{"formula": "WMoS₂Se₂", "sg": "P3m1", "case": "biaxially strained by -4.5% in the (0001) plane", "xc": "DFT (LDA)", "energy relative to the unstrained cell [meV/atom]": 70.17, "mean in-plane stress, positive in tension [GPa]": -14.91}
{"formula": "beta-Si3N4", "sg": "P63/m", "case": "-1.5% biaxial strain in the (0001) plane", "measured": "unstrained Si3N4 (amorphous): band gap 5.0 eV (approximate value)", "xc": "DFT-PBE", "calculated band gap [eV]": 3.98}
{"formula": "CsSnI₂Br perovskite", "sg": "P4/mmm", "case": "uniaxial strain ∥ [100]: +1.5%", "xc": "DFT-PBEsol", "lattice constant c [Å]": 5.742, "density [g/cm³]": 4.371, "mean distance to the nearest neighbour [Å]": 3.236, "shortest distance from Br to its first shell of neighbours [Å]": 2.871, "longest distance from Br to its first shell of neighbours [Å]": 2.871, "mean transverse strain [%]": -0.145}
{"formula": "SrCaHf2O6", "sg": "I-42m", "case": "-3.6% biaxial strain in the (001) plane, other dimensions held", "xc": "DFT (LDA)", "remark": "doubtful", "hole mass (harmonic mean over directions) [m_e]": 0.751}
{"formula": "AgH₄YO₄", "sg": "P2/m", "case": "cell parameters taken from AgH₄BiO₄", "xc": "PBE+D3(BJ)", "mean distance to the nearest neighbour [Å]": 1.258, "mean distance from the Y site to its 6 nearest neighbours [Å]": 2.297}
{"formula": "NbW₃Se₈", "sg": "Imm2", "case": "at p = 6 GPa", "xc": "r²SCAN+rVV10", "remark": "doubtful", "density of states within about 0.4 eV of the Fermi level [states/eV per atom]": 0.245}
{"formula": "InGaAl2Se6", "sg": "R3", "xc": "WC", "elastic constant C44 [GPa]": 26.54, "Poisson's ratio (Hill average)": 0.308, "longitudinal speed of sound in a polycrystal [km/s]": 4.594, "transverse speed of sound in a polycrystal [km/s]": 2.422, "elastic Debye temperature [K]": 286.4}
{"formula": "Zr₄C₃N", "sg": "R-3m", "case": "cell parameters taken from Ti₄C₃N", "xc": "DFT-PBE", "density of states within about 0.2 eV of the Fermi level [states/eV per atom]": 0.162}